crystal  case  functional  remark  IR intensity per cell from the dynamic dipole normal to the surface [km/mol]
a-SiO₂ (4.1 OH/nm²)  band of the symmetric Si-C stretch of CH3 bonded to Si (one mode per cell) at the reacting site before the step O-H* + O-SiMe2(NMe2)* → (O)2SiMe2* + HNMe2 (earlier: SiMe2(NMe2)2 binds at O-H and loses NMe2 as HNMe2), 1.5 nm² supercell  DFT-PBEsol  not checked against measurements; one small patch, and a learned potential made the glass; less sure, as it couples to atoms that were held  4.0